1. Pb3TeSe2 (P-3m1, trigonal), against: GaAs: G₀W₀@r2SCAN theoretical Eg (G0W0) 0.96 eV